DFT (r2SCAN) gives the chromium copper carbide Cr2Cu2C (P4/mmm, No. 123) (remark: not the ground state) a calculated bandgap of 0.00 eV.